W8Cu3Bi4NaO32 in P-1, (110)-oriented surface
functional: r2SCAN
surface energy: 0.56 J/m²

PdFeF6 in R-3, (01-12)-oriented surface
functional: r2SCAN+U
surface energy: 0.51 J/m²

Pt5La in P6/mmm, (0001)-oriented surface
functional: r2SCAN
surface energy: 1.88 J/m²

Pd15MoLa16Sb32 in I-42m, (001)-oriented surface
functional: r2SCAN+rVV10
surface energy: 1.05 J/m²

Ga2Co15Y2 in R-3m, (01-12)-oriented surface
functional: r2SCAN
surface energy: 2.01 J/m²

CsSbS2 in P21/c, (110)-oriented surface
functional: r2SCAN
surface energy: 0.14 J/m²

ReNb in Cmmm, (010)-oriented surface
functional: r2SCAN
surface energy: 2.77 J/m²

RuV2Ti2 in I4/mmm, (110)-oriented surface
functional: r2SCAN
surface energy: 2.43 J/m²

GaCo3Nb2 in P63/mmc, (10-10)-oriented surface
functional: r2SCAN
surface energy: 2.54 J/m²

β-YbLaS3, (130)-oriented surface
functional: r2SCAN+rVV10
surface energy: 0.78 J/m²

PbSi26C27 in F-43m, (111)-oriented surface
functional: r2SCAN
remark: may be polar
surface energy: 3.41 J/m²

KMgAsO4 in Pna21, (100) surface
functional: r2SCAN
surface energy: 0.45 J/m²

MoTiN2 in P63/mmc, (10-11)-oriented surface
functional: r2SCAN
surface energy: 1.15 J/m²

Ga16Rh7Zr6 in Fm-3m, (100)-oriented surface
functional: r2SCAN
surface energy: 1.64 J/m²

Fe13Tc3 in Amm2, (110)-oriented surface
functional: r2SCAN
surface energy: 2.71 J/m²

SnPdSe3 in C2/m, (20-1)-oriented surface
functional: r2SCAN+rVV10
surface energy: 0.17 J/m²

Ir2W in Cmcm, (001)-oriented surface
functional: r2SCAN
surface energy: 2.88 J/m²

NbTi3C4 in Cmmm, (201)-oriented surface
functional: r2SCAN
surface energy: 1.64 J/m²

Al5Fe12Dy2 in R3m, (11-23)-oriented surface
functional: r2SCAN
surface energy: 1.92 J/m²

CrW3 in Fm-3m, (110)-oriented surface
functional: r2SCAN
surface energy: 3.37 J/m²

SnPd2Y in Fm-3m, (110)-oriented surface
functional: r2SCAN
surface energy: 1.05 J/m²

Ir4MnV3 in Cmmm, (111)-oriented surface
functional: r2SCAN
surface energy: 2.76 J/m²

Sn5Te6 in C2/m, (131) surface
functional: r2SCAN+rVV10
surface energy: 0.32 J/m²

Sc5Te8 in C2/m, (20-1)-oriented surface
functional: r2SCAN
surface energy: 0.42 J/m²

stibioclaudetite (SbAsO3) in P21/c, (010)-oriented surface
functional: r2SCAN+rVV10
surface energy: 0.20 J/m²

Zn2MgAs2 in P-3m1, (10-11)-oriented surface
functional: r2SCAN+rVV10
surface energy: 0.62 J/m²

ScTiAs in P4/nmm, (001) surface
functional: PBEsol
surface energy: 1.26 J/m²

Na2Pb3Br8 in R-3m, (02-21) surface
functional: r2SCAN+rVV10
surface energy: 0.26 J/m²

marcasite-type OsP2, (101)-oriented surface
functional: r2SCAN+rVV10
surface energy: 2.07 J/m²

WNb2B2 in P4/mbm, (301)-oriented surface
functional: r2SCAN
surface energy: 3.54 J/m²

Sc6Ba5O14 in Cmc21, (112)-oriented surface
functional: r2SCAN
remark: perhaps lowered by a distortion
surface energy: 0.91 J/m²

Ge5Se7 in C2/m, (20-3)-oriented surface
functional: r2SCAN+rVV10
surface energy: 0.24 J/m²